Calculated properties

ωB97M-V//ωB97X-D3(BJ) predicts that gaseous W(Si(OSiH3)3)Cl4 has a GS spin multiplicity of 2. ωB97M-V//ωB97X-D3(BJ) predicts that gaseous RuMe(CO)⁺ (cation of: carbonyl(methyl)ruthenium) has a GS spin multiplicity of 3. ωB97M-V//ωB97X-D3(BJ) gives gaseous Ir(CO)(NH3)⁺ (cation of: ammine(carbonyl)iridium) a GS spin multiplicity of 3. ωB97M-V//ωB97X-D3(BJ) gives gaseous PtOF (name: fluorooxoplatinum) (remark: a ground state's spin is unsure) a GS spin multiplicity of 4. ωB97M-V//ωB97X-D3(BJ) gives gaseous Co(CH3N(CH2)CH2CH2N(CH3)CH3)Cl2 (remark: spin-contaminated) a GS spin multiplicity of 3. ωB97M-V//ωB97X-D3(BJ) predicts that gaseous RuOF4 has a GS spin multiplicity of 1. ωB97M-V//ωB97X-D3(BJ) gives gaseous ReMe3 (name: trimethylrhenium) a GS spin multiplicity of 3. ωB97M-V//ωB97X-D3(BJ) gives gaseous InCl(NEtMe)⁻ (anion of: chloro(ethylmethylamido)indium) a GS spin multiplicity of 1. ωB97M-V//ωB97X-D3(BJ) predicts that gaseous V(SH)2⁺ (cation of: bis(sulfanyl)vanadium) has a GS spin multiplicity of 3. ωB97M-V//PBE0-D3(BJ) gives gaseous TaBr (remark: spin-orbit coupling is treated only roughly; a ground state's spin is unsure) a multiplicity of the most stable spin state of 3. ωB97M-V//ωB97X-D3(BJ) predicts that gaseous Ga(iPr)2⁺ (cation of: diisopropylgallium) has a GS spin multiplicity of 1. ωB97M-V//ωB97X-D3(BJ) gives gaseous VCl3(SH)⁺ (cation of: trichloro(sulfanyl)vanadium) a GS spin multiplicity of 1. ωB97M-V//ωB97X-D3(BJ) gives gaseous OsCl⁺ (cation of: osmium monochloride) a GS spin multiplicity of 5. ωB97M-V//ωB97X-D3(BJ) predicts that gaseous CaF⁻ (anion of: calcium monofluoride) has a GS spin multiplicity of 1. ωB97M-V//ωB97X-D3(BJ) predicts that gaseous Mo(CO)4(OH2)⁺ (cation of: aquatetracarbonylmolybdenum) has a GS spin multiplicity of 2. ωB97M-V//ωB97X-D3(BJ) predicts that gaseous Si(OCH3)3(CHCH2CH3) has a GS spin multiplicity of 2. ωB97M-V//ωB97X-D3(BJ) gives gaseous MoCl3(OiPr) (name: trichloro(isopropoxo)molybdenum) a GS spin multiplicity of 3. ωB97M-V//ωB97X-D3(BJ) gives gaseous OsS2⁺ (cation of: osmium disulfide) a GS spin multiplicity of 2. ωB97M-V//ωB97X-D3(BJ) gives gaseous WS⁻ (anion of: tungsten monosulfide) (remark: a ground state's spin is unsure) a GS spin multiplicity of 4. ωB97M-V//ωB97X-D3(BJ) gives gaseous Hf(NEtMe)2⁻ (anion of: bis(ethylmethylamido)hafnium) (remark: more diffuse functions might bind the anion more) a GS spin multiplicity of 2. ωB97M-V//ωB97X-D3(BJ) gives gaseous Nb(NtBu)H2⁻ (anion of: (tert-butylimido)dihydridoniobium) a GS spin multiplicity of 3. ωB97M-V//ωB97X-D3(BJ) predicts that gaseous InMe(OtBu)⁻ (anion of: (tert-butoxo)(methyl)indium) has a GS spin multiplicity of 1. ωB97M-V//ωB97X-D3(BJ) predicts that gaseous Ti(SH)2⁻ (anion of: bis(sulfanyl)titanium) (remark: a ground state's spin is unsure) has a GS spin multiplicity of 2. ωB97M-V//ωB97X-D3(BJ) predicts that gaseous CrOBr (name: bromooxochromium) has a GS spin multiplicity of 4. ωB97M-V//PBE0-D3(BJ) predicts that gaseous Cd(OH) has a multiplicity of the most stable spin state of 2. ωB97M-V//ωB97X-D3(BJ) predicts that gaseous TeO(OH)⁻ (anion of: hydroxooxotellurium) has a GS spin multiplicity of 1. ωB97M-V//PBE0-D3(BJ) gives gaseous Fe(vtms)(CO)4 (vtms: vinyltrimethylsilane) a multiplicity of the most stable spin state of 1. ωB97M-V//ωB97X-D3(BJ) predicts that gaseous Mg(SH)⁻ (anion of: (sulfanyl)magnesium) has a GS spin multiplicity of 1. ωB97M-V//ωB97X-D3(BJ) predicts that gaseous HfCpCl (name: chloro(cyclopentadienyl)hafnium) (remark: a ground state's spin is unsure; spin-contaminated) has a GS spin multiplicity of 1. ωB97M-V//ωB97X-D3(BJ) gives gaseous InMe(OiPr)⁻ (anion of: isopropoxo(methyl)indium) a GS spin multiplicity of 1. ωB97M-V//ωB97X-D3(BJ) gives gaseous nBu⁻ (anion of: butyl radical) (remark: the ion is at best metastable) a GS spin multiplicity of 1. ωB97M-V//ωB97X-D3(BJ) gives gaseous B(vinyl) (name: vinylboron) a GS spin multiplicity of 1.